DFT results

S8Zr5 [C2/m], neutral Zr-site vacancy (VZr) (site 3 of 3), 26-atom cell, Zr-rich | WC (remark: doubtful: it includes the strain energy of another functional's geometry) | E_f 3.8 eV
Cu6NbO8 [Fm-3m], neutral Cu-site vacancy (VCu), 30-atom cell, from the pure elements | MACE-MPA-0 (machine-learned potential) | E_f 0.3 eV
Au3Pt12V [P4/mmm], neutral Au-site vacancy (v_Au) (site 2 of 2), 32-atom cell, from the pure elements | GGA-PBEsol | E_f 0.9 eV
NbO8TaV2 [Immm], neutral Ta antisite on the vanadium site (Ta_V), 36-atom cell, from the pure elements | r2SCAN+D3(BJ) (remark: doubtful: the run may have ended in a false, metastable or unconverged electronic or spin state) | E_f -1.2 eV
CoO6RhSr [P312], neutral Rh interstitial (Rh_i), 27-atom cell, from the pure elements | TM (remark: doubtful: it includes the strain energy of another functional's geometry) | E_f -2.2 eV
Cu5Sc4Zr [P4/mmm], neutral Zr antisite on the Sc site (ZrSc) (site 1 of 2), 40-atom cell, from the pure elements | r2SCAN+D3(BJ) (remark: doubtful: it includes the strain energy of another functional's geometry) | E_f 0.2 eV
Co4FeTa [F-43m], neutral Fe antisite on the Co site (FeCo), 24-atom cell, from the pure elements | PET-OMat-S (machine-learned potential) | E_f 0.0 eV
BaBr2HgO2Pb [Cm], neutral Br antisite on the Pb site (BrPb), 28-atom cell, from the pure elements | r2SCAN+rVV10 | E_f 4.1 eV
MgSe5Te2Zn6 [R3m], neutral Se-site vacancy (VSe) (site 4 of 5), 42-atom cell, from the pure elements | r2SCAN meta-GGA | E_f 3.8 eV
Al3BGa2N6 [R3], neutral B-site vacancy (VB), 48-atom cell, from the pure elements | r2SCAN meta-GGA | E_f 7.7 eV
Ga5In3P8 [Cm], neutral Ga interstitial (Ga_i), 48-atom cell, from the pure elements | r2SCAN+SOC (remark: doubtful: it includes the strain energy of another functional's geometry) | E_f 3.6 eV
Hf4N2Zn [P21/m], neutral Hf-site vacancy (VHf) (3-fold site), 28-atom cell, from the pure elements | GGA-PBEsol | E_f 3.1 eV
Mg4AlSn [P4/mmm], neutral Sn vacancy, 24-atom cell, from the pure elements | GGA-PBEsol | E_f 1.8 eV
In4Sn5 [I4/mmm], neutral In-site vacancy (VIn), 27-atom cell, In-rich | HSE06 hybrid DFT (remark: doubtful: it includes the strain energy of another functional's geometry) | E_f 0.4 eV
MgSSe3Zn3 [P3m1], neutral Li in an interstitial position (Li_i), 32-atom cell, from the pure elements | r2SCAN+SOC (remark: doubtful: it includes the strain energy of another functional's geometry) | E_f 0.9 eV
As5La8S3 [R-3m], neutral La interstitial (La_i), 32-atom cell, from the pure elements | PET-OMAD-S (machine-learned potential) | E_f 2.1 eV
Cd2OS [Pnma], neutral S vacancy, 32-atom cell, from the pure elements | HSE06 hybrid DFT (remark: doubtful: it includes the strain energy of another functional's geometry) | E_f 2.1 eV
I5KRb4 [Immm], neutral I-site vacancy (VI) (site 1 of 3), 30-atom cell, from the pure elements | GGA-PBEsol | E_f 3.7 eV
Co3FeMgO8 [R-3m], neutral O-site vacancy (VO) (3-fold site), 26-atom cell, from the pure elements | r2SCAN meta-GGA (remark: doubtful: the cell isn't fully relaxed) | E_f 2.9 eV
Cd3Hg2Te6Zn [P1], neutral F in an interstitial position (F_i), 36-atom cell, from the pure elements | r2SCAN meta-GGA (remark: doubtful: it includes the strain energy of another functional's geometry) | E_f -2.3 eV
Al2AsB4N5 [Cm], neutral Al-site vacancy (VAl) (site 2 of 2), 24-atom cell, from the pure elements | vdW-DF (remark: doubtful: it includes the strain energy of another functional's geometry) | E_f 4.6 eV
C3Ti3V [Cmcm], neutral C-site vacancy (v_C) (site 1 of 2), 28-atom cell, from the pure elements | r2SCAN+D3(BJ) | E_f 2.5 eV
BaUO4 [Pbcm], neutral O vacancy (site 2 of 3), 24-atom cell, from the pure elements | SOGGA11 (remark: doubtful: it includes the strain energy of another functional's geometry) | E_f 4.4 eV
As3PPd4Sr2 [P-4m2], neutral As-site vacancy (VAs) (4-fold site), 40-atom cell, from the pure elements | GGA-PBEsol | E_f 1.0 eV